Simulation summary

Calculations on α-Zr5Si4 with r2SCAN yield an EPC constant λ of 0.36, a partial λ of the lowest three phonon branches relative to λ_tot of 4 %, a superconducting transition temperature of 0.18 K, a T_c^aniso of 0.20 K, a T_c^McMillan of 0.21 K and an Allen-Dynes superconducting critical temperature of 0.21 K.
Calculations on ZnAl2Te2Se2 [P1] with HSE06 yield an electronic dielectric constant of 6.43, a refractive index (RI) of 2.54, a birefringence δ of 0.055, a normal-incidence reflectivity from ε_∞ of 0.189 and an electronic polarizability α_e of 29.1 Å³ per formula unit.
With r2SCAN+rVV10 and r2SCAN, we obtain for MgHgZn2Se4 [I-42m] a stiffness coefficient c11 of 73.7 GPa, a stiffness coefficient c12 of 50.7 GPa, a stiffness coefficient c13 of 51.4 GPa, a stiffness coefficient c33 of 80.4 GPa, a stiffness coefficient c44 of 28.0 GPa and a stiffness coefficient c66 of 30.7 GPa.
Calculations on beryllium monoxide [F-43m] with r2SCAN yield a 1D u_rms(Be) at 0 K of 0.055 Å and a 1D u_rms(O) at 0 K of 0.046 Å.
Calculations on PbAc3Ga5O14 [P321] (at 300 K) with r2SCAN yield an upper cut-off frequency enclosing 50% of the integrated spectral thermal conductivity κ(ω) for 100 nm grains of 55 cm^-1 and an upper cut-off frequency enclosing 90% of the integrated spectral thermal conductivity κ(ω) for 100 nm grains of 311 cm^-1.
With r2SCAN, we obtain for AlN [P42/mnm] (at 600 K) a median mean free path (MFP) of heat-conducting phonons of 84 nm, a median group velocity of heat-carrying phonons of 5.9 km/s and a median phonon lifetime (heat-carrying modes) of 13 ps.
Calculations on electrons in Ba2Ag2AsP [P-6m2] with HSE06 + spin-orbit coupling yield a thermopower at 600 K for a doping level of 1e+18 cm⁻³ of -667 uV/K, a thermopower at 600 K for a doping level of 1e+19 cm⁻³ of -473 uV/K, a thermopower at 600 K for a doping level of 1e+20 cm⁻³ of -281 uV/K and a thermopower at 600 K for a doping level of 1e+21 cm⁻³ of -120 uV/K.
With r2SCAN, we obtain for sodium indate [R-3m] a 1D u_rms(Na) at 0 K of 0.062 Å, a 1D u_rms(In) at 0 K of 0.032 Å and a 1D u_rms(O) at 0 K of 0.054 Å.